When a Bi atom occupying a Ca lattice site in cubic antiperovskite Ca₃SnO (1 in 21) is calculated with r2SCAN meta-GGA (remark: doubtful: two programs disagree under PBEsol), the average bond length at the dopant site (2 nearest neighbors) is 3.022 angstrom.
When In₅AlAs₃Sb₃(110) in #38 (8.2 Å film) is calculated with HSE06 hybrid DFT, the computed E_gap is 0.00 eV.
We ran HSE06 hybrid DFT on BaSr₂RhO₅(010) in #71 (11.9 Å film) (remark: doubtful) and found that its work function Φ is 4.28 eV.
We ran MS-B86bl on the (100) surface of Sr2Ag2In in C2/c (10.3 Å film) and found that its N(E) within ~0.2 eV of E_F is 0.596 states/eV per atom.
We ran r2SCAN meta-GGA on a Mn atom occupying a Ni lattice site in KNa₂NiO₂ in #139 (1 in 5) (remark: doubtful: two programs disagree under PBEsol) and found that its largest single-site spin moment (m_max) is 3.362 μB.
When a (110) thin film of HfAgCuIn (about 14 Å thick, with Pd for the outermost Ag) is calculated with HSE06 hybrid DFT, the computed E_gap is 0.00 eV.
We ran SG4 on Rb₂NbF₆ in #164 and found that its N(E) within ~0.4 eV of E_F is 0.890 states/eV per atom.
We ran PET-MAD-S 1.6 (machine-learned potential) on ordered LaRu₂Al₁.₅In₀.₅B in #107 and found that its transverse sound velocity v_t of the polycrystalline aggregate is 3.212 km/s and its θ_D from the mean sound velocity is 411.2 K.
We ran r²SCAN+SOC on Sc4Rh2PtGa in R-3m and found that its N(E) within ~0.4 eV of E_F is 0.499 states/eV per atom.
We ran HSE06 hybrid DFT on Hf₃C₂(112̄0) in #166 (9.8 Å film) (remark: doubtful: it includes the strain energy of another functional's geometry) and found that its surface energy is 3.02 J m⁻².
We ran OFR2 on Ni₈InSn₂(001) in #71 (16.4 Å film) and found that its work function Φ is 4.59 eV.
We ran r²SCAN+D3(BJ) on a sheet of HfSe5 in Cmcm (1 layer) and found that its cleavage energy is 0.29 J m⁻².
We ran DFT (PBEsol) on a neutral O vacancy (2-fold site) in SrBi2Al2O7 in R32 (48-atom cell, from the pure elements) and found that its defect formation enthalpy ΔH_f is 5.56 eV.
We ran DFT (PBEsol) on a Zr atom occupying a Gd lattice site in gadolinium tetraboride (GdB₄) in #127 (1 in 8) and found that its N(E) within ~0.4 eV of E_F is 0.167 states/eV per atom, its DOS spin polarization near E_F is -31.83 %, its total spin magnetic moment of the cell is 48.25 μB and its largest single-site spin moment (m_max) is 6.882 μB.
We ran DFT-LDA on a (100) thin film of CaScTaIr₂ (about 9 Å thick, with Rh for the outermost Ir) and found that its net magnetic moment μ is 0.00 μ_B/atom.
We ran HSE06 hybrid DFT on the (001) surface of Rh2WO6 in P42/mnm (4.5 Å film) (remark: doubtful: this k-mesh is coarse for a metal) and found that its CBM depth below vacuum is 4.28 eV.
When a neutral Fe-on-Mg antisite in MgFe2 in P63/mmc (36-atom cell, Mg-rich) is calculated with PET-OMat-S (machine-learned potential), the defect formation enthalpy ΔH_f is 0.28 eV.
When Rb₃K₂CuAsP in #160 is calculated with DFT (PBEsol), the bulk modulus B is 19 GPa.
We ran DFT (PBEsol) on CaMg₅Pt₆(010) in #65 (19.1 Å film) and found that its surface energy is 1.59 J m⁻².
When TlMnVBr₆ in #149 is calculated with DFT (PBEsol), the N(E) within ~0.4 eV of E_F is 0.479 states/eV per atom, the DOS spin polarization near E_F is 100 % and the largest single-site spin moment (m_max) is 4.363 μB.
We ran r²SCAN+rVV10 on Bi substituting for Se (site 2 of 3) in monoclinic As2Se3 in P21/c (1 in 24) and found that its total spin magnetic moment of the cell is 1 μB and its largest single-site spin moment (m_max) is 0.326 μB.
When a neutral In vacancy (site 3 of 5) in In₅GaP₅As in #25 (24-atom cell) is calculated with r2SCAN meta-GGA, the total spin magnetic moment of the cell is 1.075 μB and the largest single-site spin moment (m_max) is 0.130 μB.
When the neutral Ti self-interstitial in Ti₁₀Ga₃As₃ in #189 (48-atom cell, from the pure elements) is calculated with r²SCAN+SOC (remark: doubtful: it includes the strain energy of another functional's geometry), the defect formation enthalpy ΔH_f is 2.72 eV.
When Zr₂Ag₃(110) in #139 (9.5 Å film) is calculated with HSE03, the computed E_gap is 0.00 eV.
When neutral Li at an interstitial site in barium orthothiosilicate (Ba₂SiS₄) in #11 (28-atom cell) is calculated with DFT (PBEsol), the computed energy separation between the highest filled and lowest empty states is 0.000 eV.
We ran r²SCAN+SOC on RhAuIn₄(101) in #123 (7.4 Å film) (remark: doubtful) and found that its N(E) within ~0.2 eV of E_F is 0.491 states/eV per atom.
We ran EAM (force field) on Co₄NiCu(112̄0) in #156 (7.4 Å film) and found that its surface energy is 2.13 J m⁻².
We ran HISS on CoCu₄Al₅(100) in #12 (15.0 Å film) and found that its N(E) within ~0.2 eV of E_F is 0.282 states/eV per atom.
When AuAg₃(001) in #63 (9.4 Å film) is calculated with SevenNet-l3i5 (machine-learned potential), the surface energy is 0.68 J m⁻².
We ran HSE06 hybrid DFT on S substituting for P (next to 3 B) in InBP2 in R3m (25% S) and found that its N(E) within ~0.4 eV of E_F is 0.159 states/eV per atom.
When a neutral O vacancy (site 1 of 2) in SrYO in #2 (36-atom cell) is calculated with MS1, the N(E) within ~0.4 eV of E_F is 0.688 states/eV per atom.
When the (110) surface of Ti2TaFe in P4/mmm (12.6 Å film) is calculated with r2SCAN meta-GGA, the mean nearest-neighbor separation is 2.554 angstrom, the slab thickness between the outermost nuclei is 10.54 angstrom and the shortest nearest-neighbor distance is 2.372 angstrom.